{"formula": "ZnSiO₃ (100) deposited on MgH₂ (101)", "xc": "r2SCAN+rVV10 with HSE06 band edges", "Ev(ZnSiO₃) - Ev(MgH₂) [eV]": -1.53, "Ec(ZnSiO₃) - Ec(MgH₂) [eV]": -0.858}
{"formula": "Au₄EuSi₂", "sg": "Cmmm, no. 65", "xc": "DFT (r2SCAN)", "net spin moment [Bohr magnetons per atom]": 0.00}
{"formula": "CaAgP (101̄0) deposited on CaZn₂As₂ (0001)", "xc": "r2SCAN+rVV10 with HSE06 band edges", "Ev(CaAgP) - Ev(CaZn₂As₂) [eV]": 0.668, "Ec(CaAgP) - Ec(CaZn₂As₂) [eV]": -0.404}
{"formula": "Ni (111) deposited on HfGeO₄ (001) (scheelite structure)", "xc": "r2SCAN+rVV10", "interfacial distance [Å]": 1.92}
{"formula": "Pm-3m TlBr(110) on Pm-3m BaSnO3(110), fit 2", "xc": "r2SCAN+rVV10", "work of separation W_sep [J/m²]": 1.04, "shortest distance across the interface [Å]": 2.59, "interfacial dipole [eV]": -0.466}
{"formula": "ScNi₂ (111)/WSi₂ (101) junction", "xc": "r2SCAN+rVV10", "work of separation W_sep [J/m²]": 4.21, "shortest distance across the interface [Å]": 2.11, "contact potential difference Φ(ScNi₂) − Φ(WSi₂) [eV]": -0.403}
{"formula": "GaSi₃ gate on ZrO₂", "xc": "DFT (r2SCAN)", "remark": "a learned potential made the glass", "electrode work function (WF) after interface cleavage [eV]": 4.59, "work of separation W_sep without relaxation [J/m²]": 1.80}
{"formula": "VNi₃ (112)/Y₂GeO₅ (201̄) junction", "xc": "r2SCAN+rVV10", "remark": "this method failed a lab check: work of separation", "work of separation W_sep [J/m²]": 1.88}
{"formula": "NbC (100)/Mo (100) junction", "xc": "r2SCAN+rVV10", "work of separation W_sep [J/m²]": 5.59, "shortest distance across the interface [Å]": 2.08, "contact potential difference Φ(NbC) − Φ(Mo) [eV]": -0.164}
{"formula": "NiSi₂ (111)/TaNi₂ (110) junction", "xc": "r2SCAN+rVV10", "work of separation W_sep [J/m²]": 3.67, "shortest distance across the interface [Å]": 2.26, "contact potential difference Φ(NiSi₂) − Φ(TaNi₂) [eV]": -0.131}
{"formula": "I-42d AgAlSe2(101) on I-42d AgGaS2(101)", "xc": "r2SCAN+rVV10", "work of separation W_sep [J/m²]": 1.26, "shortest distance across the interface [Å]": 2.26, "interfacial dipole [eV]": 0.236}
{"formula": "C2221 Y3TaO7(010) on Fd-3m Si(100), fit 2", "xc": "r2SCAN+rVV10", "work of separation W_sep [J/m²]": 1.20, "shortest distance across the interface [Å]": 1.67, "interfacial dipole [eV]": -1.34}
{"formula": "AlP (110) deposited on CaMg₂As₂ (0001)", "xc": "r2SCAN+rVV10 with HSE06 band edges", "Ev(AlP) - Ev(CaMg₂As₂) [eV]": -0.602, "Ec(AlP) - Ec(CaMg₂As₂) [eV]": -0.179}
{"formula": "La₀.₈Zr₀.₂O₁.₆ on GaN", "xc": "r2SCAN with hybrid band edges", "remark": "a learned potential made the glass", "Ev(GaN) - Ev(La₀.₈Zr₀.₂O₁.₆) [eV]": 0.437}
{"formula": "Ru (0001) deposited on Sn-terminated Zr₂SnC (0001) (211 MAX structure)", "xc": "r2SCAN+rVV10", "work of separation W_sep [J/m²]": 3.71, "work of adhesion Wad (at most 2γ_metal) [J/m²]": 3.71, "wetting angle [°]": 81.7, "interfacial distance [Å]": 2.30}
{"formula": "MgS0.5625Se0.4375/Cd0.5Mg0.5Se0.875Te0.125 on InP(110)", "xc": "HSE06+SOC", "Ec(Cd₀.₅Mg₀.₅Se₀.₈₇₅Te₀.₁₂₅) - Ec(MgS₀.₅₆₂₅Se₀.₄₃₇₅) [eV]": -0.615, "Ev(MgS₀.₅₆₂₅Se₀.₄₃₇₅) - Ev(Cd₀.₅Mg₀.₅Se₀.₈₇₅Te₀.₁₂₅) [eV]": -0.985, "calculated energy gap of MgS₀.₅₆₂₅Se₀.₄₃₇₅ [eV]": 3.67, "calculated energy gap of Cd₀.₅Mg₀.₅Se₀.₈₇₅Te₀.₁₂₅ [eV]": 2.07}